When a copper-on-tin substitution (Cu_Sn) in ilmenite-type calcium tin oxide (1 in 6) is calculated with PBEsol+U, the M_tot per cell is 1 μB and the maximum site-projected spin moment is 0.537 μB.
We ran r2SCAN+D3(BJ)-ATM on a neutral selenium-on-tellurium antisite (Se_Te) in SrLaTeSe [R3m] (28-atom cell) and found that its density of states N(E) averaged over approximately EF ± 0.4 eV is 0.461 states/eV per atom.